First-principles data

formula; symmetry; theory; MgCd₂S₂Te–MgCd₂Se₂Te mixing energy (Imm2 endmembers as reference) [meV/atom]
MgCd₂SeSTe; Cm; LDA; 1.022